Computed values

compound & space group & theory & B0 [GPa] \\
\hline
Zn9Mn3(PO4)8 & P-1 & r2SCAN+U & 79 \\
Y3AlS6 & Cmc21 & DFT (r2SCAN) & 70 \\